Formula & Space group & System & Theory & Remark & Result \\
\hline
Σ49 (853)[-111] symmetric tilt grain boundary in fcc Ir & - & - & r2SCAN & not checked against measurements & W$_{sep}$ 4.57 J/m2 \\
amorphous In-Ga-O with In:Ga = 1:1 & - & Ga atom (neighbours O at 1.84, 1.95, 2.02 and 2.06 Å; nearest metal Ga at 2.73 Å; 1.74 Å from the defect) with the most spin in its sphere at an O vacancy (charge +1; the missing O was bonded to 1 In and 2 Ga; nearest metals Ga at 1.7 Å, Ga at 1.8 Å, In at 2.5 Å, In at 3.5 Å and In at 3.8 Å) & r2SCAN & a learned potential made the glass; this form is never the stable one in HSE06 & integrated s spin density within the atom's PAW sphere 0.069 electrons; p spin population ρ$_{p}$ inside the atom's PAW sphere 0.083 electrons; d-projected spin population within the atomic PAW sphere 0.010 electrons \\
(01-12) twin boundary in corundum Al2O3 & - & - & HSE06 & from thin grains and few k-points, so it can be tenths of an eV off & theoretical band-gap energy 7.86 eV; highest occupied eigenvalue relative to the bulk VBM 0.04 eV; lowest unoccupied level minus the bulk CBM -0.26 eV \\
gaseous HfCpF2⁻ & - & anion of: (cyclopentadienyl)difluorohafnium & ωB97M-V//ωB97X-D3(BJ) & - & spin multiplicity of the ground state 1 \\
amorphous SiO$_{2}$ with 4.1 OH per 100 Å² of surface & - & reaction [C6H5O3P]H* + MoCl5 → [C6H5O3P]MoCl4* + HCl at a full inhibitor layer of phenylphosphonic acid (bound by PhPO3H2 + OH* → PC6H6O3* + H2O; 3.4 per nm²), less one molecule per cell,, 1.45 nm² cell & r²SCAN+rVV10 & not checked against measurements; a chelated product may be lower; one patch of a glass that a learned potential made; the slab has a lower form & reaction energy from the separated reactants to the separated products 0.47 eV \\
rock-salt tin antimonide & - & r2SCAN structure & PBEsol + Boltzmann transport with a constant mean free path & the same calculation in r2SCAN missed its lab check; without dispersion, so weakly bound layers or chains may lie too far apart & 295 K Hall concentration (unsigned, from the mean Hall coefficient) 24.6 ×10²² cm⁻³; Hall mobility at 295 K normalized to a 1 nm mean free path 0.284 cm2/V·s \\
amorphous InGaZnO4 of low density (5.24 g/cm³) & - & O atom (bonded to 1 In, 1 Ga and 2 Zn; 2.99 Å from the defect) at an O vacancy (charge +2; the missing O was bonded to 1 In, 1 Ga and 2 Zn; nearest metals In at 2.3 Å, Zn at 2.4 Å, Zn at 2.5 Å, Ga at 2.8 Å and Zn at 3.4 Å) & r2SCAN & such values missed their lab check; a learned potential made the glass & C_Q (e²qQ/h) of ¹⁷O 4.08 MHz; EFG asymmetry parameter η 0.19 \\
the aqueous reaction SiF4 + H2O2 → HF + SiF3(OOH) & - & undissociated molecules at 1 mol/L in pure water, no explicit solvent & r²SCAN-D4/SMD//B3LYP-D4 & checked against only a few measurements; the continuum hydrates HF too weakly & Gibbs free energy of reaction at 25 °C 53.8 kJ mol⁻¹ \\
bare Mo(110) & - & Si atom (bonded to 4 Cl) of intact adsorbed SiCl4, coverage 0.89 per nm² & RPBE ΔSCF on r²SCAN+rVV10 geometries & its lab check passed, but had no case like this; at best metastable, as a reacted form is lower & Fermi-referenced Si 2p3/2 XPS binding energy calibrated to a single measured peak 102.98 eV \\
V_O with added F near the a-Al$_{2}$O$_{3}$/a-In$_{3}$GaZn$_{2}$O$_{8}$ interface & - & 1.3 Å into the amorphous Al2O3 from interface 1 & HSE06 & one site in one model; shallow levels aren't counted & q for E$_{VBM}$ ≤ E$_{F}$ ≤ E$_{CBM}$ in a-In$_{3}$GaZn$_{2}$O$_{8}$ 1 e \\
zinc-blende SiGe & F-43m & vacancy of Ge next to a vacancy of Si, an ordered alloy, in its lowest form at each charge & HSE06 & the spin is unsure; not checked against measurements & relaxation volume for q = -2, E$_{F}$ at the VBM -27.0 Å³; relaxation volume in charge state -2 with the Fermi level at the conduction band minimum -21.4 Å³; strain derivative of the defect formation energy, dE_f/dε, for biaxial tension in the (001) plane, q = -2, E$_{F}$ at the VBM 186 meV/%; strain derivative of the defect formation energy for uniaxial stress along [110] (tensile strain positive), charge state -2, E$_{F}$ at the VBM, minimum over defect orientations 65 meV/%; strain coefficient of the formation energy (tension positive) for uniaxial loading along [110] with free lateral relaxation, most positive over orientations, charge -2, Fermi level at E$_{V}$ 113 meV/% \\
SiH3Cl adsorbed on Si-terminated NiSi2(111) & - & - & RPBE//rev-vdW-DF2 & the same calculation in rev-vdW-DF2 missed its lab check & E$_{ads}$ (negative if bound) 0.15 eV; formation energy taking SiH$_{4}$(g), HCl(g) and H$_{2}$(g) as reference states -0.54 eV \\
aluminium arsenide (AlAs) & F$\bar{4}$3m & decohesion between adjacent (110) planes, cut between atomic planes 2.01 Å apart, with Al and As outermost on both sides & r2SCAN & on a k-mesh that may miss the band edges & theoretical band gap at a rigid opening of 1.05 Å 1.50 eV; theoretical band gap at a rigid opening of 1.4 Å 1.34 eV; theoretical band gap at a rigid opening of 1.9 Å 1.20 eV; theoretical band gap at a rigid opening of 2.6 Å 1.05 eV; theoretical band gap at a rigid opening of 3.6 Å 1.01 eV \\
amorphous In-Hf-O (In:Hf = 5:1) & - & - & r2SCAN & a learned potential made the glass; not checked against measurements; sensitive to soft modes & ionic part of the static dielectric constant 14.0 \\
rutile TiO$_{2}$ & - & (111) film clamped to the lattice of RhO2, space group C2/m, the ideal rutile cell's axes a ≤ b & r²SCAN+rVV10 & this method missed its lab check; its symmetry isn't settled; r2SCAN+rVV10 missed a lab check of how strain shifts anatase's soft mode; undoped rutile TiO2 comes out much too soft & soft-mode frequency along the a axis 84 1/cm; soft-mode frequency along the b axis 84 1/cm; soft phonon frequency for polarization along c 64 1/cm; proportion of the ionic dielectric response along a arising from the soft phonon 0.38; Δε$_{soft}$/ε$_{ion}$ along b 0.38; c-axis soft-mode contribution normalized to the c-axis ionic dielectric constant 0.67 \\
amorphous In-Ga-Zn oxide (In:Ga:Zn = 1:1:4) & - & Zn atom (bonded to 4 O; 2.27 Å from the defect) at an O vacancy holding two H (charge +2; as one H on metal and a hydroxyl; the missing O was bonded to 1 Ga and 2 Zn; nearest metals Ga at 1.8 Å, Zn at 1.9 Å, Zn at 2.9 Å, Ga at 3.3 Å and Zn at 3.4 Å) & HSE06 on r²SCAN geometries & such values missed their lab check; a learned potential made the glass; the sign means little, as η is near 1 & electric quadrupole interaction constant C_Q(⁶⁷Zn) -25.3 MHz \\
anatase titanium(IV) oxide & I4$_{1}$/amd & Cu$_{\mathrm{Ti}}$ center, charge 0, spin 3/2, about C2v symmetry, nucleus: Cu with 6 O at 1.96 to 2.02 Å, part of the defect and with the most spin & r²SCAN on HSE06 geometries & not checked against measurements; a lower, rearranged state exists & nuclear quadrupole coupling constant e²qQ/h of ⁶³Cu -4.48 MHz \\
gas-phase dissociation MoCp2(OMe)2⁻ (rearranged) → MoCp2(OMe) + OCH3⁻ & - & - & ωB97M-V//ωB97X-D3(BJ) & not checked against measurements; a ground state's spin is unsure & energy change on dissociation at 0 K 1.62 eV \\
interstitial H near the interface of Al2O3 on As-terminated In0.5Ga0.5As(001) & - & 1.2 Å into the In0.5Ga0.5As from interface 2, the lower As-terminated (001) face of In0.5Ga0.5As against Al2O3, bonded to 1 As at charge +1, bonded to 1 As at charge -1 & HISS & one site in one model; a metastable level in HSE06; includes a wider rearrangement of the stack; the same calculation in HSE06 missed its lab check & thermodynamic charge-state transition energy (0/-1) from the valence band top of In$_{0.5}$Ga$_{0.5}$As 0.46 eV \\
the gas-phase reaction HfCl3(NHEt) → HfHCl3 + HN=CHMe & - & - & transition-state theory on ωB97M-V//PBE0-D3(BJ) & not checked against measurements; the saddle lies below the separated products & log10[k∞(200 °C)/s⁻¹] -5.7; log10[k∞(300 °C)/s⁻¹] -2.4; log10[k∞(400 °C)/s⁻¹] -0.1 \\
clean (0001) surface of ruthenium & - & reaction HfCl4 → HfCl3* + Cl* at a full inhibitor layer of 1,2,4-triazole (bound by triazole → C2H3N3*; 3.8 per nm²), less one molecule per cell,, 1.57 nm² cell & r²SCAN+rVV10 & an unconfirmed saddle; the inhibitors move aside, over an unknown barrier & reacting Hf-Cl distance at the transition state 3.05 angstrom; reacting Hf-Ru distance at the transition state 2.60 angstrom; reacting Cl-Ru distance at the transition state 3.40 angstrom \\
gas-phase reaction MgEt2 → MgEt + Et & - & - & PBE0-D3(BJ) & not checked against measurements & BDE_298 211.8 kJ mol⁻¹; molar reaction entropy Δ_rS_m at 298 K and 1 bar 170 J/(mol K) \\
amorphous GeS$_{2}$ network & - & one He atom, at one cell's bottleneck, in a ring of 9 Ge and 9 S atoms, centred 2.38 Å from the nearest atom of the undisturbed glass, closest contact He to S 2.76 Å & PBE0-D3(BJ) on r²SCAN+rVV10 geometries & not checked against measurements; a learned potential made the glass & E$_{a}$ for permeation (highest transition state on the easiest route through the glass vs. the free gas) 0.24 eV; diffusion barrier (highest point on the lowest-barrier path through the glass, relative to the lowest-energy site) 0.28 eV \\
S substituting for Al at the coincidence interface of Al3Sc(111) with two sheets of graphene & - & one solute atom per 0.87 nm², matched at 3:16 surface cells, rotated by 30°, graphene strained by 1.8% and 1.8% & rev-vdW-DF2 & not checked against measurements; an idealized interface, with no sites tried inside the graphene & min E$_{seg}$ vs. substitutional solute in bulk Al$_{3}$Sc (E$_{seg}$ < 0: segregation favored) -1.57 eV \\
c-elemental silicon & - & (Sn$_{\mathrm{Si}}$–H$_{\mathrm{i}}$) defect complex, charge 0, spin 1/2, about C3v symmetry, nucleus: Si with 4 Si at 2.35 to 2.36 Å, 6.02 Å from the atom with the most spin, mean of 3 alike & DD-PBE0 on HSE06 geometries & this charge is never the stable one; sensitive to the k-mesh; rough, as it's sensitive to the k-mesh; the isotropic part lacks core polarization & ²⁹Si Fermi contact term -5.97 MHz; ²⁹Si anisotropic hyperfine parameter b (with A∥ = a + 2b) -1.56 MHz \\
amorphous Ga-Zn-O with Ga:Zn = 5:1 & - & Ga atom (bonded to 4 O; 3.69 Å from the defect) at an O vacancy (charge +2; the missing O was bonded to 3 Ga; nearest metals Ga at 2.3 Å, Ga at 2.3 Å, Ga at 2.6 Å, Ga at 2.8 Å and Ga at 3.5 Å) & r2SCAN & not checked against measurements; a learned potential made the glass; without the cell's charged background, about 0.2 eV higher per unit of positive charge; with the core hole its sign may differ & initial-state Ga 1s core-level shift (CLS) from the mean Ga binding energy in the defect-free film -0.07 eV; Ga 1s binding energy shift without final-state effects, relative to the same atom in the absence of the defect -0.21 eV \\
acid-hydrolytic rupture of the Si–N linkage of Si(OH)$_{3}$-NHSiH$_{3}$ (a molecular model of silicon nitride) by H$_{3}$O⁺ in aqueous media & - & 3 further explicit waters, etchant at 1 mol/L, associative path & PBE0-D3(BJ)/SMD//B3LYP-D4 & this method missed its lab check; in ωB97M-V/SMD it lies below a neighboring minimum, so is no barrier from that side & relative Gibbs energy of TS2 (hydrogen transfer, 25 °C, separated reactants as zero) 26.3 kJ mol⁻¹ \\
wurtzite GaN with Mg on 8.33% of the cation sites and Sn on 8.33% of the cation sites & - & stress-free, one quasi-random Ga40Mg4Sn4N48 cell & r²SCAN+rVV10 & - & CN_eff(N) 3.9; mean bond length around N 1.963 angstrom \\
gas-phase dissociation CF3CHFCF3⁻ (much stretched) → CF3CHCF3 + F⁻ & - & parent molecule: 1,1,1,2,3,3,3-heptafluoropropane & ωB97M-V//ωB97X-D3(BJ) & not checked against measurements & energy change on dissociation at 0 K 1.47 eV \\
amorphous In-Ga-Zn-O (In:Ga:Zn = 5:1:6) & - & O atom (bonded to 2 In and 2 Zn; 3.36 Å from the defect) at an O vacancy (charge +2; the missing O was bonded to 1 In and 3 Zn; nearest metals Zn at 1.8 Å, Zn at 2.4 Å, Zn at 2.5 Å, Zn at 2.9 Å and In at 3.2 Å) & HSE06 on r²SCAN geometries & such values missed their lab check; a learned potential made the glass & C_Q (e²qQ/h) of ¹⁷O 2.02 MHz \\
gas-phase reaction of TiF$_{4}$ with (CH$_{3}$)$_{3}$CNH$_{2}$ to form Ti((CH$_{3}$)$_{3}$CNH)F$_{3}$ by proton transfer and HF elimination & - & - & transition-state theory with Eckart tunneling on r²SCAN-D4//ωB97X-D3(BJ) & the same calculation in ωB97M-V missed its lab check on rates & decadic logarithm of the reaction rate constant in cm³ per molecule per second at 100 °C in the high-pressure limit -22.6; decadic logarithm of the reaction rate constant in cm³ per molecule per second at 200 °C in the high-pressure limit -20.9; decadic logarithm of the reaction rate constant in cm³ per molecule per second at 300 °C in the high-pressure limit -19.8; decadic logarithm of the reaction rate constant in cm³ per molecule per second at 400 °C in the high-pressure limit -19.0 \\
YF$_{3}$(010) slab & - & reaction Y(TMEDA)* + 3 F* → Y vacancy + YF3(TMEDA)(g) (TMEDA = tetramethylethylenediamine) at a top Y atom (originally bonded to 8 F), 1.66 nm² cell & r²SCAN+rVV10 & not checked against measurements & energy to desorb the etch product 5.60 eV \\